Calculated properties

Q: What does r2SCAN+rVV10 shifted to the HSE06 gap give for arsenic monosulfide (C2/c)?
A: The refractive index (589 nm, 8° from c) is 2.86, the refractive index n for 589 nm light polarised nearly normal to the b–c plane is 2.92 and the refractive index along the b axis at 589 nm is 2.93.
Experiment gives As4S4 (realgar, P21/c) a refractive index of 2.68 (biaxial crystal).

Q: What does r2SCAN shifted to the HSE06 gap give for CsCu₃Er₂S₅ (Cmcm)?
A: The na(589 nm) is 2.74, the refractive index along the b axis at 589 nm is 2.75 and the refractive index along the c axis at 589 nm is 2.85.

Task: estimate the r2SCAN shifted to the HSE06 gap result for Ho₂S₅Zr (Pnma).
Answer: na(589 nm) 3.03, refractive index along the b axis at 589 nm 3.13 and refractive index along the c axis at 589 nm 3.03

Task: estimate the r2SCAN shifted to the HSE06 gap result for Ca3(PO4)2 (Amm2).
Answer: na(589 nm) 1.65, refractive index along the b axis at 589 nm 1.63 and refractive index along the c axis at 589 nm 1.65
Experiment gives Ca3(PO4)2 (whitlockite, R3c) a refractive index of 1.629 (at 589 nm, in the basal plane). Experiment gives Ca3(PO4)2 (β, R3c) a refractive index of 1.62 (at 589 nm, along c).

Q: What does r2SCAN shifted to the HSE06 gap give for neodymium oxide bromide (P4/nmm)?
A: The refractive index at 589 nm (E ⊥ c) is 2.07 and the refractive index along the c axis at 589 nm is 1.98.

Q: What does r2SCAN shifted to the HSE06 gap give for ordered LiTa₀.₂₅Nb₀.₇₅O₃ (R3)?
A: The refractive index at 589 nm (E ⊥ c) is 2.24 and the refractive index along the c axis at 589 nm is 2.15.

Q: What does r2SCAN shifted to the HSE06 gap with spin–orbit coupling give for Br₂RbTl (P4/mmm)?
A: The refractive index at 589 nm (E ⊥ c) is 2.22 and the refractive index along the c axis at 589 nm is 2.20.

Q: What does r2SCAN shifted to the HSE06 gap give for Mo₂N₇Sr₅ (P1̄)?
A: The refractive index at 589 nm approximately along c* is 2.47, the index of refraction at 31° to the a-axis for a wavelength of 589 nm is 2.53 and the index of refraction at 32° to the b-axis for a wavelength of 589 nm is 2.68.

Q: What does r2SCAN+U shifted to the HSE06 gap give for F₄MgO₄V₃ (Pm)?
A: The index of refraction at 32° to the a-axis for a wavelength of 589 nm is 1.95, the refractive index along the b axis at 589 nm is 2.02 and the refractive index (589 nm, 33° from c) is 2.65.

Task: estimate the r2SCAN+rVV10 shifted to the HSE06 gap result for Ce₂InK₃S₆ (C2/m).
Answer: refractive index n for 589 nm light polarised normal to (001) 2.03, na(589 nm) 2.15 and refractive index along the b axis at 589 nm 2.15

Task: estimate the r2SCAN shifted to the HSE06 gap result for CsO₈PaV₂ (P3̄m1).
Answer: refractive index at 589 nm (E ⊥ c) 1.87 and refractive index along the c axis at 589 nm 1.93

Q: What does r2SCAN shifted to the HSE06 gap give for ordered Ba₀.₅Sr₀.₅MoO₄ (I4̄m2)?
A: The refractive index at 589 nm (E ⊥ c) is 1.86 and the refractive index along the c axis at 589 nm is 1.96.